First-principles data

When HgZn4Te5 in P3m1 is calculated with Stillinger-Weber (force field) (remark: without LO-TO splitting), the ω_max(Γ) is 276 cm⁻¹.
We ran r2SCAN on ThSi2-type yttrium disilicide (-3% axial strain in the [100] direction) (remark: without LO-TO splitting) and found that its ω_max(Γ) is 435 cm⁻¹.
We ran PBEsol on PdPtScZn in F-43m, #216 (remark: without LO-TO splitting) and found that its ω_max(Γ) is 245 cm⁻¹.
We ran rVV10 on Cl4MoOTl in C2, #5 (+1.5% biaxial (100) strain at constant perpendicular cell length) (remark: without LO-TO splitting) and found that its ω_max(Γ) is 853 cm⁻¹.
When CGeSi in Imm2, #44 is calculated with PET-OMAD-S (machine-learned potential) (remark: without LO-TO splitting), the ω_max(Γ) is 693 cm⁻¹.
We ran PET-OMat-S (machine-learned potential) on ordered Cd0.2Zn0.8S in R3m, #160 (remark: without LO-TO splitting) and found that its ω_max(Γ) is 332 cm⁻¹.
When Al2Ru in Pnma, #62 is calculated with PBEsol (remark: without LO-TO splitting), the ω_max(Γ) is 428 cm⁻¹.
When CdHg2S3TeZn in Amm2, #38 (+2.25% [010]/[001] shear strain) is calculated with r2SCAN (remark: without LO-TO splitting), the ω_max(Γ) is 287 cm⁻¹.